We ran DFT (r2SCAN) on tetragonal Mg6Ir2Zn (#136) and found that its mean atoms-in-molecules (AIM) charge on Mg is 1.50 e, its mean atoms-in-molecules (AIM) charge on Ir is -4.12 e and its mean atoms-in-molecules (AIM) charge on Zn is -0.75 e. We ran r2SCAN+rVV10 on triclinic AgBrCl6 (#2) and found that its dNN(Cl–Cl) is 2.05 Å, its nearest-neighbour bond length d(Br–Cl) is 2.37 Å and its nearest-neighbour bond length d(Ag–Cl) is 2.56 Å. We ran DFT (r2SCAN) on tetragonal LaNi9Si4 (#140) and found that its worst-axis ρ0λ is 18.8 ×10⁻¹⁶ Ω m². We ran r2SCAN+rVV10 on monoclinic K4AuHI2 (#10) and found that its nearest-neighbour bond length d(K–H) is 3.09 Å, its nearest-neighbour bond length d(K–Au) is 3.26 Å and its nearest-neighbour bond length d(K–I) is 3.39 Å. We ran DFT (r2SCAN) on trigonal Ca3V2Cu2P4 (#164) and found that its total magnetic moment per atom is 0.00 μB per atom. We ran r2SCAN shifted to the HSE06 gap on monoclinic Cs2Ba2NpO6 (#12) and found that its refractive index (589 nm, nearly ⊥ ab plane) is 1.78, its index of refraction at 589 nm along a principal axis tilted 3° from a is 1.83 and its nb(589 nm) is 1.85. When monoclinic GeSbSe (#12) is calculated with r2SCAN+rVV10, the enthalpy of formation is -0.10 eV per atom. When CoIrCl6 (P1) is calculated with r2SCAN+U+rVV10, the Co 3d PDOS per atom integrated over occupied states is 7.2, the barycentre of the filled part of the Co 3d band referenced to the Fermi energy is -3.52 eV, the Ir 5d PDOS per atom integrated over occupied states is 7.2, the barycentre of the filled part of the Ir 5d band referenced to the Fermi energy is -3.03 eV, the Cl 3p PDOS per atom integrated over occupied states is 5.3 and the barycentre of the filled part of the Cl 3p band referenced to the Fermi energy is -2.97 eV.